| formula | system | theory | result |
|---|---|---|---|
| hexagonal lanthanum sesquioxide | nearest-neighbor F_O–Sr_La pair | PBE0 | E(+1/0) - E_VBM 0.75 eV |
| cubic potassium trifluoromanganate(210) | outermost layer KF, subsurface MnF₂, from the bulk band edges | HSE06 | IP 5.27 eV |